Q: What does r2SCAN meta-GGA give for HfNb2Mo (Immm, no. 71)?
A: The shear modulus is 57 GPa and the Young's modulus is 154 GPa.

Q: What does r2SCAN meta-GGA give for LiAg6F12 (P-1)?
A: The shear modulus is 15 GPa and the Young's modulus is 40 GPa.